crystal & space group & system & functional & remark & result \\
\hline
product complex of the gas-phase silylation W((CH3)3CN)2(N(CH3)2)2 + SiH4 → W((CH3)3CN)2(N(CH3)2)(SiH3) + HN(CH3)2 & - & singlet state & ωB97X-D3(BJ) & - & H-N distance (bond that the reaction forms) 1.02 Å; H-N Mayer bond order (bond that the reaction forms) 0.94 \\
Ru(0001), with a quarter layer of O in hcp hollows (2×2) & - & Cl atom (in Cl4W; bonded to W, and to 2 Ru of the surface; Cl-W 2.75 Å, Cl-surface Ru 2.52 Å) of reacted WCl6 (split into Cl4W (on O and Ru) and 2 × Cl (on Ru)), coverage 0.99 per nm² & RPBE ΔSCF on r²SCAN+rVV10 geometries & not checked against measurements; other products may be lower & core-level Cl 2p3/2 binding-energy shift (relative to Cl bonded to W in gaseous WCl6, after adding the adsorbate-free surface's work function) -2.06 eV \\
ZnO & P6_3mc & wurtzite, uniaxial strain perpendicular to the (10-10) plane, in-plane lattice parameters fixed & r2SCAN & - & in-plane normal stress (along [-12-10], at the highest stress, positive in tension) 10.5 GPa; in-plane normal stress (perpendicular to [-12-10] in the plane, at the highest stress, positive in tension) 10.8 GPa; shortest Zn-O distance (among the unstrained crystal's neighbours, at the highest stress) 2.02 Å; longest Zn-O distance (among the unstrained crystal's neighbours, at the highest stress) 2.22 Å \\
MgZnO2 (Pmc21) with Nb on 3.12% of the Mg sites (6.6×10²⁰ cm⁻³) & - & ordered alloy, periodic array of neutral dopants, at the undoped r2SCAN lattice, no spin-orbit coupling & TASK on r²SCAN geometries & the same calculation in HSE06 missed its lab check & computed change in the band gap (undoped host with as many electrons in jellium) -0.048 eV; rise of the absorption edge (undoped host with as many electrons in jellium) 0.652 eV; optical effective mass (undoped host with as many electrons in jellium) 0.456 m_e; unscreened plasma energy (undoped host with as many electrons in jellium) 1.41 eV \\
oxygen vacancy (V_O) in the vicinity of the HfO2/GaN(0001) interface & - & 0.8 Å into the amorphous HfO2 from interface 1, the Ga face, (0001), of GaN against HfO2, total charge +2, reaction: H in the O vacancy + H on a nearby anion → the vacancy + H2 & r²SCAN + harmonic transition-state theory & one path at one site in one model; may include a change elsewhere in the stack; only H's modes are counted; no tunnelling; not checked against measurements & kinetic isotope effect on the reverse rate, hydrogen over deuterium (at 125 °C) 1.9; kinetic isotope effect on the reverse rate, hydrogen over deuterium (at 400 °C) 1.8 \\
interstitial O near the interface of SiO2 on Si(001) & - & 0.1 Å into the amorphous SiO2 from interface 1, bonded to 2 Si at charge 0, Fermi level at the VBM of Si, against O2 molecules & HISS & one site in one model; not checked against measurements & formation energy (charge 0) -4.64 eV \\
SiO2(101) (α-cristobalite, 4.9 single silanols/nm²) & - & band of the Si-O stretch of OH bonded to Si (2 modes per cell) at the reacting site after the step Hf-O-H* + GaMe3 → Hf-O-GaMe2* + CH4 (earlier: HfCl4 binds at O-H and loses Cl as HCl, then H2O replaces the grafted group's Cl with OH, releasing HCl (three times)), in-plane cell area of 1.6 nm² & PBEsol & not checked against measurements; the product may have lower forms & infrared intensity (per cell, field normal to the surface) 120 km/mol \\
strontium-doped Hf0.5Zr0.5O2 in the polar Pca2_1 phase, Sr on 3.12% of cation sites with compensating V_O on 1.56% of O sites & - & film constrained in plane to the (001) net of the polar phase, biaxially strained by +2%, own lowest-energy orientation, alloy modeled by one Zr16Hf15SrO63 SQS & r2SCAN & not checked against measurements & computed band gap (counting any defect levels) 4.11 eV \\